Calculations on the Mo(110)/w-Al0.67Sc0.33N(0001)/Mo(110) capacitor in short circuit (8 cation planes thick, ordered alloy with zigzag chains of the rarer cation, bcc Mo strained to fit the film, abrupt single-domain model, with 1/3 N removed for each outermost cation at its top interface, polarized away from the top interface) with r2SCAN+rVV10 (remark: not checked against measurements; includes any change in the interface's reconstruction) yield an energy change from the stoichiometric interface (relative to N2 at 0 K, uncorrected) of 2.32 eV per N removed.

Calculations on a surface Ta atom (bonded to 10 Ta, and to Cl and Si of the adsorbate; 0.1 Å above the adsorbate-free surface's top heavy atom) beside the adsorbed product of the step SiH2Cl* → SiH2* + Cl* (earlier: SiH2Cl2 dissociates at its bond to Cl) on clean (110) surface of tantalum (0.81 nm⁻² coverage) with r2SCAN ΔSCF on r2SCAN+rVV10 geometries (remark: its lab check passed, but had no case like this; the product may have lower forms) yield a Ta 4f7/2 binding energy (referenced to the Fermi level, calibrated to one measured line) of 22.08 eV, a Ta 4f7/2 binding energy shift relative to the substrate peak of 0.51 eV, an initial-state term of ΔE_B(Ta 4f7/2) relative to the substrate line of 0.57 eV and a final-state (screening) contribution to the Ta 4f7/2 binding energy shift from the substrate line of -0.06 eV.

With r²SCAN, we obtain for Ti migration by the interstitial mechanism in V2N (P-31m) (remark: not checked against measurements) a ΔE (true interstitial − most stable form, on a host atom's site) of 0.91 eV.

With HSE, we obtain for La on Hf's site in HfSiO4 (I41/amd) (charge +1, spin 1, about C1 symmetry, nucleus: La with 8 O at 2.31 to 2.46 Å, part of the defect, 4.84 Å from the atom with the most spin) (remark: the defect's images may have set the spin's place) an atomic spin population (Voronoi partitioning) of 0.008 electrons, a s-orbital spin population in the atom's PAW sphere of 0.001 electrons, a local p-channel spin population (PAW-sphere projection) of 0.006 electrons and an atomic f spin population ρ_f (PAW sphere) of 0.001 electrons.

Calculations on the second saddle point along the reaction path for Si–O bond rupture by H3PO4 in water-solvated Si(OH)F2-OSiH3 (cluster model for SiO2) (4 further explicit waters, etchant at 1 mol/L, associative path; at this point: H transfer) with B3LYP-D4/C-PCM yield a length of the Si–O bond to the leaving group of 1.819 Å and a magnitude of the imaginary vibrational frequency of 485 1/cm.

With dielectric-dependent r2SCAN hybrid on r2SCAN geometries, we obtain for Ge on Si's site at the C core of the basal 90° Shockley partial in SiC (P63mc) (4H polytype, Burgers vector 1/3⟨1-100⟩, line along ⟨11-20⟩, glide plane (0001), core structure: glide set, with the double-period reconstruction, one defect per 12.3 Å of line) (remark: the same calculation in r2SCAN missed its lab check in Si) a binding energy to the dislocation in charge state 0 (positive = attractive) of 0.28 eV.

With rev-vdW-DF2, we obtain for the band of the antisymmetric Hf-N stretch of N bonded to two C and Hf (mixed with the N-C stretch of CH2 bonded to C and N; rock of CH3 bonded to N; one mode per cell) at the reacting site after the step O-H* + Hf(NEtMe)4 → O-Hf(NEtMe)3* + HNEtMe on (OH + H)/Ge(100)-(2×1) with one pair on every dimer and all pairs oriented alike along the row (supercell cross-section 1.3 nm²) (remark: the product may have lower forms) a mean bond distance of the stretching bonds of 2.062 Å.

With r²SCAN, we obtain for α-Ga2O3 (R-3c) with Nb/(Nb+Ga) = 6.25% (2.6×10²¹ cm⁻³) (periodic charge-neutral doping, pristine r2SCAN lattice constants) (remark: not checked against measurements) a mean Δa/a_0 (free cell) of 0.717 %, a fractional change in the c lattice constant if the supercell were relaxed of 0.732 %, a relative linear expansion perpendicular to c expected on cell optimization of 0.710 %, a ratio of linear lattice strain to dopant concentration, ε/N of 2.77 Å³ and a computed change in E_g due only to the lattice strain from the dopants of -0.241 eV.

Calculations on a Ga atom (bonded to 5 O; 3.85 Å from the defect) at interstitial H (charge -1; as H on metal; nearest metals Ga at 1.6 Å, In at 2.0 Å, In at 3.3 Å, Ga at 3.4 Å and Ga at 3.5 Å) in amorphous In-Ga oxide (In:Ga = 1:5) with LAK on r2SCAN geometries (remark: such values missed their lab check; a learned potential made the glass; usually not the lowest form at this charge) yield a NQCC C_Q for Ga-71 of 17.4 MHz.

Calculations on a slab model of the orthorhombic Pca21 Hf0.5Zr0.5O2 (111) surface (free-standing, 5 cation layers) (polarized along c, alternating planes of hafnium and zirconium, 4 oxygen per 45 Å² of each face exchanged one-to-one for NH) with one-shot HSE06 on r2SCAN+rVV10 orbitals and geometries (remark: not checked against measurements; sensitive to the arrangement of H; the k-mesh can miss a band edge) yield an electron affinity E_vac − E_C (bulk E_C, surface with negative bound polarization charge) of 1.08 eV.

With GGA-PBEsol, we obtain for Ni_3 cluster on Si(111):H with each top-layer Si atom bonded to one H (putative ground state, reactive adsorption included) (remark: the same calculation in r2SCAN+rVV10 missed its lab check; an atom lies within the surface; it reacts with the surface, and a lower structure may well be missing) a ΔE per atom relative to bulk metal of 0.37 eV.

With r²SCAN, we obtain for a barium atom occupying an indium lattice site (Ba(In)) in rhombohedral ZnInGaO4 (R3m) a Ba–O nearest-neighbour bond length for charge +1 of 2.47 Å and a displacement of Ba from the lattice site in charge state +1 of 0.51 Å.

Calculations on a gain peak (mostly the antisymmetric deformation of CH3 bonded to Si) in the infrared difference spectrum (after less before, reacting groups only, field normal to the surface, 20 cm-1 line width) of the step O-H* + SiMe3(NMe2) → O-SiMe3* + HNMe2 on α-quartz SiO2(10-10) with 7.6 vicinal silanols per nm² (1.3 nm² cell) with r2SCAN+rVV10 (remark: such values missed their lab check in r2SCAN+rVV10; the product may have lower forms) yield a ν̃_harm of 1460 1/cm.

Calculations on the reaction O-H* + InCl3 → O-InCl2* + HCl (first ligand exchange) on hydroxylated bixbyite In2O3(111), with 3.4 bridging OH per nm² (1.78 nm² cell) with r2SCAN+rVV10 yield an In-O bond length of the newly formed bond in the product of 2.14 Å.

Calculations on an O atom (bonded to 2 Ga and 2 Zn; 3.56 Å from the defect) at interstitial H (charge -1; as a hydroxyl; nearest metals Zn at 2.7 Å, Ga at 2.7 Å, Ga at 2.9 Å, In at 2.9 Å and Ga at 3.2 Å) in amorphous InGaZnO_x (In/Ga/Zn molar ratio 1/3/2) with r²SCAN (remark: such values missed their lab check; a learned potential made the glass; metals trap two of the electrons, and in HSE06 such forms are almost never as stable as charge +1) yield a ¹⁷O quadrupole coupling C_Q (eQV_zz/h) of -2.85 MHz and an EFG asymmetry parameter η of 0.77.

Calculations on Pt(111) with adsorbed CHCCHCHO with rev-vdW-DF2 (remark: this method missed its lab check) yield an energy of formation from CH4(g), H2O(g) and H2(g) of 4.89 eV.

With HSE, we obtain for Zn substituting for Hf near the a-HfO2/a-In3GaZn2O8 interface (d = 1.7 Å from interface 2 into a-HfO2, local coordination 6 × O) (remark: one site in one model; this method missed its lab check) a Fermi contact coupling of 17O at the atom carrying the most spin, charge state +1 of -46.3 MHz.

Calculations on the loss of one H atom from adsorbed HCOOH to the Mo(110) surface, leaving HCOO* and H*, at a CH2CHCH2 precoverage of 2.7 per nm² (cell cross-section 1.12 nm^2) with rev-vdW-DF2 (remark: further bonds break past the saddle) yield a modulus of the imaginary harmonic frequency of the transition structure on a rigid slab of 1304 1/cm, a net adsorbate charge at the transition state from Bader analysis of -1.31 e and a ΔE_ZPE‡ for the forward reaction of -0.18 eV.

Calculations on InGaZnO4:Ta (R3m, 11.1% substitution on the Zn site, [Ta] = 1.4×10²¹ cm⁻³) (layered Ga/Zn ordering, periodically repeated neutral impurities of C_s symmetry, r2SCAN lattice of the pure host crystal, spin-orbit coupling not included) with LAK on r2SCAN geometries (remark: not checked against measurements; another form is close in energy, and other methods may prefer it) yield a Ta contribution to the conduction band minimum of 1.0 % and an exchange splitting of the conduction band minimum (minority minus majority spin) of 0.029 eV.

With TASK, we obtain for a vacant N site near the interface of Si3N4 on both polar faces of GaN (distance from interface 1 1.4 Å, within GaN, (0001) Ga-face in contact with Si3N4) (remark: one site in one model; one charge is only metastable; the defect moves or rebonds away from this site; the same calculation in HSE06 missed its lab check) an E(-1/-3) − E_V, with E_V of GaN of 3.53 eV.

With ωB97M-V//r2SCAN+rVV10, we obtain for the reaction NH3 → NH2* + H* (dissociative adsorption) on bare InAs(110) (1.57 nm² cell) (remark: r2SCAN+rVV10 missed its lab check on barriers) an E_a from the adsorbed state of 2.28 eV, a ΔE‡ measured from the infinitely separated reactants of 1.12 eV and an energy barrier of the reverse step of 0.62 eV.

Calculations on the gas-phase protolysis Ni(tmeda)ClF + HF → Ni(tmeda)F2 + HCl (tmeda: tetramethylethylenediamine) with r2SCAN-D4//ωB97X-D3(BJ) (remark: the same calculation in ωB97M-V missed its lab check on transition metals' reaction enthalpies) yield an enthalpy of reaction at 298 K of 57.7 kJ mol⁻¹.

Calculations on tantalum diffusing by the vacancy mechanism in orthorhombic IrSi (Pnma) (Ir-site species + V_Ir pair, cell setting with b < a < c) with r²SCAN (remark: this method missed its lab check; an upper bound) yield a Q at fixed vacancy concentration of 3.13 eV.

With r²SCAN, we obtain for the Cu(111)/Si-terminated 3C-SiC(111) coincidence interface containing Cr (substitutional solute on the Cu sublattice at 0.8 Å from the interfacial plane, 0.72 nm² per solute, 13:9 supercell matching, rotation 13.9°, in-plane strain in SiC of -1.4% and -1.4%) (remark: not checked against measurements; an idealized interface, with no sites tried inside the SiC) a segregation energy relative to a substitutional site in bulk Cu (negative = favorable segregation) of -0.22 eV.

Calculations on a surface Zn atom (bonded to 3 O, and to Si of the adsorbate; 0.3 Å above the adsorbate-free surface's top heavy atom) beside the adsorbed product of the step Si2Cl6 → SiCl3* + SiCl3* (SiCl3 = trichlorosilyl) on bare wurtzite ZnO(10-10) surface (0.75 nm⁻² coverage) with r2SCAN+rVV10 (remark: the product may have lower forms) yield a shortest Zn-O bond distance of 1.98 Å, a largest bonded Zn–O distance of 2.17 Å and a Zn–Si bond length to the adsorbate of 2.39 Å.

Calculations on an Al atom (bonded to 4 O at 1.73 to 1.80 Å; 3.4 Å from the defect's centre; 2.3 Å into the amorphous Al2O3 from the interface) at an O vacancy (charge +2; 1.2 Å into the amorphous Al2O3 from the interface) in a stack of a-Al2O3-coated a-InGa3Zn2O8 with PBEsol ΔSCF on HSE06 geometries (remark: atoms' shifts narrowly missed their lab check; one small model of the interface; includes a wider rearrangement of the stack; atoms move off their sites; the frozen core made Al's shifts 12% off in test molecules) yield an E_B(Al 2p, with defect) − E_B(Al 2p, same atom without defect) of 0.89 eV, an Al 2p core-level shift in the initial-state approximation, with respect to the same atom in the absence of the defect of 0.90 eV and a final-state term of ΔE_B(Al 2p) relative to the same atom in the defect-free model of -0.01 eV.

Calculations on an ordered monolayer of the carboxylic acid C11H5F17O2 (R-COOH → RCOO* + H*, R = 1H,1H,2H,2H-perfluorodecyl, H* on a surface anion) on bare tetragonal SrTiO3(001), TiO2-ended (1.65 molecules/nm², 1 per cell) with optB88-vdW on rev-vdW-DF2 geometries (remark: this kind of calculation missed its lab check; such changes were mostly too negative) yield a work function change upon coating (vacuum level shift, no band bending) of -0.67 eV.

Calculations on a single Sb adatom at an A step (with a square microfacet) of Ni(111) with transition-state theory on RPBE (remark: the same calculation in r2SCAN+rVV10 missed its lab check on barriers) yield a hopping rate per path for step descent at 25 °C of 710 s⁻¹, a hopping rate per path for step descent at 100 °C of 53000 s⁻¹, a hopping rate per path for step descent at 250 °C of 7.2e+06 s⁻¹ and a hopping rate per path for step descent at 400 °C of 1.1e+08 s⁻¹.

With DD-PBE0 on HSE06 geometries, we obtain for the magnesium–zirconium complex (Mg(Al)–Zr(Al)) in AlN (charge -1, spin 1/2, about Cs symmetry, nucleus: Al with 4 N at 1.83 to 1.90 Å, 3.13 Å from the atom with the most spin, mean of 2 alike) (remark: the isotropic part lacks core polarization) a ²⁷Al isotropic hyperfine coupling constant of 6.36 MHz and an axial part b of the aluminum-27 hyperfine interaction (A∥ = A_iso + 2b) of 1.06 MHz.

Calculations on Ga at the As site near the GaAs(110) interface with HfO2 on top (IF 1, upper (110) GaAs face against HfO2, depth 1.1 Å in GaAs, NN: 3 Ga, 1 Hf) with HISS (remark: one site in one model; not converged with the cell's size; the same calculation in HSE06 missed its lab check) yield an effective U for charge state 0 of 1.30 eV and an effective U for charge state -1 of 0.12 eV.

Calculations on a rhodium atom occupying a magnesium lattice site (Rh(Mg)) in MgO (net magnetization 1 μB (q = +2), 0 μB (q = +1)) with DD-r2SCAN yield a mass-weighted displacement ΔQ between charge states +2 and +1 of 1.02 amu^½ Å and a ΔR_max between charge states +2 and +1 of 0.09 Å.

Calculations on CHNH2* dissociation to CNH2* + H* on the CoSi2(110) surface exposing both Co and Si with harmonic transition-state theory on rev-vdW-DF2 (remark: this method missed its lab check on barriers) yield a base-10 logarithm of the forward reaction rate constant in s⁻¹ at 200 °C of 4.8, a base-10 logarithm of the forward reaction rate constant in s⁻¹ at 300 °C of 6.4, a base-10 logarithm of the forward reaction rate constant in s⁻¹ at 400 °C of 7.5 and a log10 of the reverse rate coefficient in s⁻¹ per surface site at 300 °C, for unit coverages of the reacting species of 8.9.